## aqueous conversion of [TiO(C3H2O4)(H2O)3] (distorted octahedral, singlet, ligand bound by 2 carboxyl O) to [Ti(C3H2O4)(OH)2(H2O)2] (octahedral, singlet, ligand bound by 2 carboxyl O), balanced by liquid water; ligand, in any protonation state: malonate
PBE0-D3(BJ)/SMD//B3LYP-D4 with no outer waters results
remark: not checked against measurements
standard Gibbs energy change at 25 °C: -7.2 kJ/mol

## aqueous conversion of [NiF3(H2O)3] (octahedral, doublet) to [NiF3(H2O)3] (octahedral, quartet)
LC-ωPBE-D3(BJ)/SMD//B3LYP-D4 with no outer waters results
remark: not checked against measurements
standard Gibbs energy change at 25 °C: 30.7 kJ/mol

## aqueous conversion of [Ni(C2H4O7P2)(H2O)4]²⁻ (octahedral, triplet, ligand bound by 2 phosphoryl O, protonated at alcohol O) to [Ni(C2H4O7P2)(H2O)3]²⁻ (square pyramidal, triplet, ligand bound by 2 phosphoryl O, protonated at alcohol O), balanced by liquid water; ligand, in any protonation state: 1-hydroxyethane-1,1-diphosphonate
PBE0-D3(BJ)/SMD//B3LYP-D4 with no outer waters results
remark: not checked against measurements
standard Gibbs energy change at 25 °C: 14.6 kJ/mol

## aqueous conversion of [Hf(C6H5O7)(OH)(H2O)3] (distorted capped trigonal prismatic, singlet, ligand bound by 1 alcohol O and 2 carboxyl O, protonated at carboxyl O) to [Hf(C6H6O7)(OH)2(H2O)] (octahedral, singlet, ligand bound by 1 alcohol OH and 2 carboxyl O, protonated at carboxyl O and coordinated alcohol O), balanced by liquid water; ligand, in any protonation state: citrate
PBE0-D3(BJ)/SMD//B3LYP-D4 with no outer waters results
remark: not checked against measurements
standard Gibbs energy change at 25 °C: 0.2 kJ/mol

## the aqueous conversion of [Co(C3H2O4)2(H2O)2]²⁻ (octahedral, quartet, ligand bound by 4 carboxyl O) to [Co(C3H2O4)2]²⁻ (tetrahedral, quartet, ligand bound by 4 carboxyl O), balanced by liquid water; ligand, in any protonation state: malonate
PBE0-D3(BJ)/SMD//B3LYP-D4 with no outer waters results
remark: not checked against measurements
standard Gibbs energy change at 25 °C: -3.5 kJ/mol

## the aqueous conversion of [Ga(C2HO4)(H2O)5]²⁺ (octahedral, singlet, ligand bound by 1 carboxyl O, protonated at carboxyl O) to [Ga(C2HO4)(H2O)4]²⁺ (octahedral, singlet, ligand bound by 2 carboxyl O, protonated at carboxyl O), balanced by liquid water; ligand, in any protonation state: oxalate
PBE0-D3(BJ)/SMD//B3LYP-D4 with no outer waters results
remark: not checked against measurements
standard Gibbs energy change at 25 °C: 1.1 kJ/mol

## the aqueous conversion of [Mn(C3H4N2)(OH)(H2O)4]⁺ (octahedral, sextet, ligand bound by 1 ring N, protonated at ring N) to [Mn(C3H3N2)(H2O)5]⁺ (octahedral, sextet, ligand bound by 1 ring N), balanced by liquid water; ligand, in any protonation state: pyrazole
r2SCAN-D4/SMD//B3LYP-D4 with no outer waters results
remark: not checked against measurements
standard Gibbs energy change at 25 °C: 3.2 kJ/mol

## aqueous conversion of [Zn(C8H4O4)(H2O)5] (octahedral, singlet, ligand bound by 1 carboxyl O) to [Zn(C8H4O4)(H2O)4] (trigonal bipyramidal, singlet, ligand bound by 1 carboxyl O), balanced by liquid water; ligand, in any protonation state: phthalate
LC-ωPBE-D3(BJ)/SMD//B3LYP-D4 with no outer waters results
remark: not checked against measurements
standard Gibbs energy change at 25 °C: 3.8 kJ/mol

## the aqueous conversion of [Ta(C4H5NO4)(OH)3] (distorted octahedral, singlet, ligand bound by 1 amine N and 2 carboxyl O) to [Ta(C4H6NO4)(OH)4(H2O)] (octahedral, singlet, ligand bound by 1 carboxyl O, protonated at amine N), balanced by liquid water; ligand, in any protonation state: L-aspartate
PBE0-D3(BJ)/SMD//B3LYP-D4 with no outer waters results
remark: not checked against measurements
standard Gibbs energy change at 25 °C: 24.1 kJ/mol

## aqueous conversion of [In(H2PO2)(H2O)5]²⁺ (octahedral, singlet, ligand bound by 1 O) to [In(H2PO2)(H2O)6]²⁺ (pentagonal bipyramidal, singlet, ligand bound by 1 O), balanced by liquid water; ligand, in any protonation state: hypophosphite
LC-ωPBE-D3(BJ)/SMD//B3LYP-D4 with no outer waters results
remark: not checked against measurements
standard Gibbs energy change at 25 °C: 30.8 kJ/mol

## aqueous conversion of [Zn(HO2)2(H2O)3] (trigonal bipyramidal, singlet, ligand bound by 2 O, protonated at O ×2) to [Zn(HO2)(H2O2)(OH)(H2O)3] (octahedral, singlet, ligand bound by 1 O and 1 OH, protonated at O ×2 and coordinated O), balanced by liquid water; ligand, in any protonation state: peroxide
ωB97M-V/SMD//B3LYP-D4 with 12 explicit outer waters and a learned potential's vibrations results
remark: not checked against measurements; unsure by about 10 kJ/mol
standard Gibbs energy change at 25 °C: 15.0 kJ/mol